With r2SCAN, we obtain for fcc-Cu(111)/rs-TaN(111)/fcc-Cu(111) with an Ta-terminated, 3-atomic-layer TaN film (written from the bottom layer up, lattice-matched with 13:9:13 surface cells, strains up to 1.5%, close-packed rows misoriented by 14° at the lower interface and 14° at the upper, upper lead a twin of the lower) (remark: an idealized interface) an interfacial interlayer distance at the lower Cu/TaN interface of 2.20 Å, a minimum Cu-N distance at the interface between the lower Cu and the TaN of 3.45 Å and a minimum Cu-Ta distance at the interface between the lower Cu and the TaN of 2.47 Å.